When Ga2BP3 (P3m1) (-1.5% biaxial strain in the (0001) plane) is calculated with r2SCAN, the min. optical phonon freq. at Γ (imag. as negative) is 84.00 cm⁻¹, the average κ_L at 300 K is 39.10 W/m·K, the in-plane (⊥ c) lattice thermal conductivity at 300 K is 38.92 W/m·K, the c-axis phonon thermal conductivity κ_ph at T = 300 K is 39.45 W/m·K and the isotropic average of the lattice thermal conductivity tensor at 300 K in the absence of isotopic disorder is 41.64 W/m·K.

We ran LDA on Al1 Nb1 (P63/mmc) and found that its calculated E_g is 0.00 eV.

When Se4 Sn2 Ta1 Te2 (C2/m) (under biaxial strain of -0.5% in the (001) plane) is calculated with r2SCAN+D3(BJ), the min. optical phonon freq. at Γ (imag. as negative) is -45.40 cm⁻¹.

We ran HLE17 on F6 Fe1 V1 (Fm-3m) (remark: not the ground state; doubtful: the cells may be in different spin or electronic states, so their differences needn't come from the stated change) and found that its net spin moment is 0.83 Bohr magnetons per atom.

When Al1 As3 Ga4 P2 (R3m) is calculated with PBEsol, the calculated E_g is 0.98 eV.

We ran HSE06 on Ru1 Ti2 Zn1 (P4/mmm) (uniaxial [001] strain of -2%) and found that its volume is 14.6 Å³ per atom.

When Cl4 Cs1 K2 Tl1 (P2/m) (under biaxial strain of +2.4% in the (001) plane) is calculated with r2SCAN (remark: without LO-TO splitting), the highest-frequency Γ mode without LO–TO splitting is 151 cm⁻¹.

When Mo1 Si1 W1 (Pmmn) is calculated with PBEsol, the density of states N(E) averaged over approximately E_F ± 0.2 eV is 0.474 states/eV per atom, the polycrystalline shear modulus in the Voigt-Reuss-Hill approximation is 129.7 GPa, the VRH Young's modulus is 332.9 GPa, the directionally averaged bare plasma frequency is 4.010 eV, the direction-averaged ρλ is 15.06 10⁻¹⁶ Ω m² and the Poisson's ratio (Hill) is 0.284.

We ran r2SCAN50 on ZrSn2S4Se2 (Cm) (-0.75% biaxial strain in the (010) plane) and found that its calculated E_g is 3.40 eV.

When Cs1 K1 Li2 S2 (P4mm) is calculated with LDA, the formation energy is -1.34 eV per atom.

When Mo1 W3 (Pm-3n) is calculated with revTPSS, the volume is 16.0 Å³ per atom.

We ran AM05 on NbW4RuC6 (P-6m2) and found that its calculated E_g is 0.00 eV.

When Al3 As1 Ga1 N2 Sb1 (Pmm2) is calculated with PBEsol, the density of states N(E) averaged over approximately E_F ± 0.4 eV is 0.176 states/eV per atom and the maximum phonon frequency at Γ (simulation cell) is 753.5 cm⁻¹.

We ran rev-vdW-DF2 on 3R-TaSe2 (R3m) (under +1.5% shear between [1-100] and [11-20]) (remark: without LO-TO splitting) and found that its highest-frequency Γ mode without LO–TO splitting is 246 cm⁻¹.

We ran vdW-DF2 on Zr2WSi6 (C222) and found that its calculated E_g is 0.00 eV.

When Bi1 In1 (P4/nmm) (under biaxial strain of +0.8% in the (001) plane) is calculated with HSE06 (remark: doubtful), the density of states N(E) averaged over approximately E_F ± 0.2 eV is 0.221 states/eV per atom.